Formula, Case, Functional, Remark, Result
free pair of neutral technetium and iridium atoms, "lowest-lying state found, measured from the free-atom dissociation limit", scalar-relativistic Hartree-Fock, not checked against measurements, interatomic potential at 0.35 Å 11011.6 eV; interatomic potential at 0.4 Å 7552.8 eV; interatomic potential at 0.45 Å 5249.2 eV; interatomic potential at 0.5 Å 3714.6 eV; interatomic potential at 0.6 Å 2006.7 eV; interatomic potential at 0.7 Å 1156.4 eV
free pair of neutral argon and tantalum atoms, "lowest-lying state found, measured from the free-atom dissociation limit", scalar-relativistic LDA, not checked against measurements, interatomic potential at 0.3 Å 7609.7 eV; interatomic potential at 0.35 Å 5077.7 eV; interatomic potential at 0.4 Å 3504.3 eV; interatomic potential at 0.45 Å 2459.3 eV; interatomic potential at 0.5 Å 1758.8 eV; interatomic potential at 0.6 Å 964.3 eV
free pair of neutral boron and tantalum atoms, "lowest-lying state found, measured from the free-atom dissociation limit", scalar-relativistic r2SCAN, not checked against measurements, interatomic potential at 0.45 Å 780.4 eV; interatomic potential at 0.5 Å 567.7 eV; interatomic potential at 0.6 Å 318.1 eV
free pair of neutral magnesium and silicon atoms, "lowest-lying state found, measured from the free-atom dissociation limit", scalar-relativistic PBE0, not checked against measurements, interatomic potential at 0.35 Å 1109.7 eV; interatomic potential at 0.4 Å 810.3 eV; interatomic potential at 0.45 Å 618.5 eV; interatomic potential at 0.5 Å 490.0 eV; interatomic potential at 0.6 Å 288.0 eV; interatomic potential at 0.7 Å 168.9 eV
free pair of neutral carbon and tantalum atoms, "lowest-lying state found, measured from the free-atom dissociation limit", scalar-relativistic PBE0, "not checked against measurements; lacks spin-orbit coupling, which matters here", interatomic potential at 0.8 Å 120.4 eV; interatomic potential at 0.9 Å 69.18 eV; interatomic potential at 1 Å 39.06 eV; interatomic potential at 1.1 Å 20.68 eV; interatomic potential at 1.2 Å 9.428 eV; interatomic potential at 1.3 Å 2.572 eV
an isolated pair of neutral Sr and Sb atoms, "lowest electronic state found, relative to the separate atoms", scalar-relativistic r2SCAN, not checked against measurements, interatomic potential at 0.7 Å 980.7 eV; interatomic potential at 0.8 Å 592.7 eV; interatomic potential at 0.9 Å 370.1 eV; interatomic potential at 1 Å 241.3 eV; interatomic potential at 1.1 Å 162.7 eV; interatomic potential at 1.2 Å 112.0 eV
free pair of neutral argon and gold atoms, "lowest-lying state found, measured from the free-atom dissociation limit", scalar-relativistic MP2, not checked against measurements, interatomic potential at 1 Å 150.6 eV; interatomic potential at 1.1 Å 96.92 eV; interatomic potential at 1.2 Å 63.35 eV; interatomic potential at 1.3 Å 41.66 eV; interatomic potential at 1.4 Å 27.39 eV; interatomic potential at 1.5 Å 17.95 eV
free pair of neutral yttrium and cadmium atoms, "lowest-lying state found, measured from the free-atom dissociation limit", scalar-relativistic Hartree-Fock, not checked against measurements, interatomic potential at 1.3 Å 64.91 eV; interatomic potential at 1.4 Å 45.26 eV; interatomic potential at 1.5 Å 32.03 eV; interatomic potential at 1.6 Å 22.92 eV; interatomic potential at 1.8 Å 12.14 eV; interatomic potential at 2 Å 6.617 eV